Computed values

Q: What does GGA-PBEsol give for a neutral C interstitial defect in InRu₃Zr₂ (space group P4/mmm, tetragonal) (24-atom supercell, elemental reference states)?
A: The E_f is 0.88 eV.

Q: What does HSE give for a neutral C interstitial defect in Ga₂Au₂Sr (space group P4/nmm, tetragonal) (30-atom supercell, elemental reference states) (remark: doubtful: it includes the strain energy of another functional's geometry)?
A: The E_f is 3.00 eV.